Calculated properties

1. P-62m NaO(10-10) on C2/m Ga2O3(100): r2SCAN+rVV10 with HSE06 band edges valence-band offset (NaO minus Ga2O3) 1.52 eV, conduction-band offset (NaO minus Ga2O3) 1.33 eV
2. PtGe deposited on InAlAs2(110): r2SCAN with HSE06 band edges (remark: this method failed a lab check: a barrier's change between two contacts on one III–V crystal; this method failed a lab check: a barrier's change between two nitrides or other such compounds on Si or Ge) n-type SBH 0.616 eV, p-type SBH 0.745 eV
3. Al(100) [Fm-3m] grown on GdTaO4(010) [P2/c]: r2SCAN+rVV10 shortest nearest-neighbour distance across the interface 1.90 Å, interface dipole Δ 0.863 eV
4. Fm-3m Pt(111) on Imma MgB7(011): r2SCAN+rVV10 shortest nearest-neighbour distance across the interface 2.09 Å, interface dipole Δ 0.788 eV
5. I4/mmm In(101) on Pm-3m YPd3(110), fit 3: r2SCAN+rVV10 interfacial work of separation 2.88 J/m², shortest nearest-neighbour distance across the interface 2.65 Å, ΔΦ (In relative to YPd3) -0.490 eV
6. Fm-3m Pt(111) on Pm-3m YMg(111), fit 2: r2SCAN+rVV10 interfacial work of separation 4.78 J/m², shortest nearest-neighbour distance across the interface 2.64 Å, ΔΦ (Pt relative to YMg) 3.00 eV
7. Fe(110)/ZrO2(−111) (baddeleyite structure) interface: r2SCAN+rVV10 equilibrium interfacial distance d_0 1.43 Å
8. Pnma Ir2Si(001) on Fm-3m Cu(100), fit 2: r2SCAN+rVV10 interfacial work of separation 3.50 J/m², shortest nearest-neighbour distance across the interface 2.46 Å, ΔΦ (Ir2Si relative to Cu) 0.401 eV